First-principles data

[r2SCAN+rVV10] Na2Pa2HfSe6 (C2/m): calculated energy band gap = 0.0 eV
[r2SCAN+rVV10] TaZrTe₄ (#164): mean interband ε″ (800–2500 nm) = 18
[r²SCAN] Mo₁₄TiZr (#65): unscreened free-carrier plasma energy ħω_p = 6.37 eV, unscreened plasma energy (minimum over polarisation directions) = 6.09 eV, lowest plasmon excitation energy = 11.10 eV, negative of the ratio of the real to the imaginary part of the permittivity at 633 nm = 0.10, solar-weighted absorptance of an optically thick sample = 33 %, light transmittance τv of a 10 nm layer = 14 %
[r²SCAN] Mg2NiPdGa4 (Amm2): stiffness matrix element C44 = 37.8 GPa, stiffness matrix element C55 = 39.4 GPa, stiffness matrix element C66 = 55.4 GPa
[r²SCAN] Co₅WMg₂B₂ (#127): calculated Eg (with SOC) = 0.00 eV
[r²SCAN] K3NpO4(OH)2 (Pccn), 237Np Mössbauer spectrum: Np Mössbauer isomer shift with respect to NpAl₂ = -79 mm/s, eQV_zz(Np) = -127.68 mm/s, neptunium electric field gradient (Vzz) = -65.3 ×10²¹ V/m², asymmetry parameter η of the Np EFG tensor = 0.16
[r2SCAN+U] CrAgSrF₆ (#14): spontaneous magnetization = 0.28 T
[r2SCAN+rVV10] LiCs₂AsS₄ (#70): convex hull distance ΔE_hull = 30 meV/atom, cohesive energy = 3.37 eV/atom, mass density = 3.27 g/cc